At the DFT-r2SCAN level, KCu4As2 (R-3m) shows a volume-normalised absorption cross-section of a small spherical particle in water over 400–700 nm of 14 μm²/μm³ and a volume-normalised absorption cross-section of a small spherical particle in water over 700–1350 nm of 9.8 μm²/μm³.
At the DFT-r2SCAN level, WPd6Cu5 (Cmmm) shows a volume-normalised absorption cross-section of a small spherical particle in water over 400–700 nm of 11 μm²/μm³ and a volume-normalised absorption cross-section of a small spherical particle in water over 700–1350 nm of 2.9 μm²/μm³.
According to DFT-r2SCAN, CaAu2Ga6 (P4/mmm) has a volume-normalised absorption cross-section of a small spherical particle in water over 400–700 nm of 6.5 μm²/μm³ and a volume-normalised absorption cross-section of a small spherical particle in water over 700–1350 nm of 1.5 μm²/μm³.
According to DFT-r2SCAN, Ru2AgZn9 (P4/mmm) has a volume-normalised absorption cross-section of a small spherical particle in water over 400–700 nm of 15 μm²/μm³ and a volume-normalised absorption cross-section of a small spherical particle in water over 700–1350 nm of 4.6 μm²/μm³.
At the DFT-r2SCAN level, Ca3InGa3 (C2/m) shows a volume-normalised absorption cross-section of a small spherical particle in water over 400–700 nm of 17 μm²/μm³ and a volume-normalised absorption cross-section of a small spherical particle in water over 700–1350 nm of 5.5 μm²/μm³.
At the DFT-r2SCAN level, ZrTiPd (I4mm) shows a volume-normalised absorption cross-section of a small spherical particle in water over 400–700 nm of 14 μm²/μm³ and a volume-normalised absorption cross-section of a small spherical particle in water over 700–1350 nm of 3.5 μm²/μm³.
At the DFT-r2SCAN level, Co3Al (Fm-3m) shows a volume-normalised absorption cross-section of a small spherical particle in water over 400–700 nm of 21 μm²/μm³ and a volume-normalised absorption cross-section of a small spherical particle in water over 700–1350 nm of 4.3 μm²/μm³.
At the DFT-r2SCAN level, La2Co3Si (R-3m) shows a volume-normalised absorption cross-section of a small spherical particle in water over 400–700 nm of 12 μm²/μm³ and a volume-normalised absorption cross-section of a small spherical particle in water over 700–1350 nm of 4.3 μm²/μm³.
At the DFT-r2SCAN level, La2Ru2Ga3 (P-1) shows a volume-normalised absorption cross-section of a small spherical particle in water over 400–700 nm of 14 μm²/μm³ and a volume-normalised absorption cross-section of a small spherical particle in water over 700–1350 nm of 4.6 μm²/μm³.
According to DFT-r2SCAN, CaY2SnN (P4/mmm) has a volume-normalised absorption cross-section of a small spherical particle in water over 400–700 nm of 12 μm²/μm³ and a volume-normalised absorption cross-section of a small spherical particle in water over 700–1350 nm of 9.2 μm²/μm³.
According to DFT-r2SCAN, TiRhCu (Pnma) has a volume-normalised absorption cross-section of a small spherical particle in water over 400–700 nm of 11 μm²/μm³ and a volume-normalised absorption cross-section of a small spherical particle in water over 700–1350 nm of 4.6 μm²/μm³.
At the DFT-r2SCAN level, CaYCuSi3 (Fmmm) shows a volume-normalised absorption cross-section of a small spherical particle in water over 400–700 nm of 14 μm²/μm³ and a volume-normalised absorption cross-section of a small spherical particle in water over 700–1350 nm of 5.8 μm²/μm³.